Simulation summary

r2SCAN run on Li₂GeSO₂ [No. 9] finished: mean distance from O to its 4 nearest neighbours = 1.967 Å, mean distance from S to its 4 nearest neighbours = 2.279 Å
HSE06 run on Mg₂Zn₃O₅ [No. 5] finished: mean distance from O to its 4 nearest neighbours = 1.976 Å